WMoSe2Te2 (Pm, No. 6)
functional: LDA
remark: doubtful: the average over energy may be far from the value at the Fermi level itself, and can even change the other way
average DOS within approximately ±0.4 eV of the Fermi level: 0.310 states/eV per atom

Na2CdPb (F-43m, No. 216)
functional: GGA-PBEsol
average DOS within approximately ±0.4 eV of the Fermi level: 0.206 states/eV per atom